Simulation summary

r2SCAN+rVV10 gives the reaction N-GaMe2* + N → N-GaMe(CH2)* + NH (hydrogen abstraction by a radical; following N-H* + GaMe3 → N-GaMe2* + CH4; the grafted Ga is bonded to one N and one NH2 of the surface) on GaN(10-10) with every surface Ga capped by one NH2 and every surface N by one H (0.99 nm² cell) a TS bond length of the new N-H bond of 1.18 Å, a TS bond length of the scissile C-H bond of 1.48 Å and a saddle-point imaginary-mode frequency (lower bound) of 1006 1/cm.